Calculated properties

At the DFT (r2SCAN) level, He interstitial at the 30° Shockley partial dislocation in cubic C in Fd-3m, No. 227 (Burgers vector 1/6⟨112⟩, line along ⟨110⟩, glide plane (111), core structure: glide set, with its core atoms paired along the line, one defect per 10.1 Å of line) shows a d_min(He–X) in bulk, X = any neighboring atom, charge state 0 of 1.60 Å, a q_Löwdin(He), bulk, defect charge 0 of 0.12 e and a defect-induced volume change upon relaxation in the bulk, charge 0 of 4.3 Å3. According to DFT (r2SCAN), He_i at the 90° C-core Shockley partial in cubic CSi in F-43m, No. 216 (Burgers vector 1/6⟨112⟩, line along ⟨110⟩, glide plane (111), core structure: glide set, with the double-period reconstruction, one defect per 12.3 Å of line) has a d_min(He–X) in bulk, X = any neighboring atom, charge state 0 of 1.94 Å, a q_Löwdin(He), bulk, defect charge 0 of 0.14 e and a defect-induced volume change upon relaxation in the bulk, charge 0 of 3.9 Å3. According to DFT (PBEsol), interstitial He at the 1/2⟨110⟩ edge dislocation in Al in Fm-3m (Burgers vector 1/2⟨110⟩, line along ⟨112⟩, glide plane (111), one defect per 9.8 Å of line) has a dNN(He) at the dislocation core of 2.07 Å, a Löwdin charge on He at the dislocation core of 0.12 e, a distance from the dislocation core center to the most stable site of 2.3 Å and an excess Voronoi volume of its most stable site in the clean dislocation core of 5.7 %.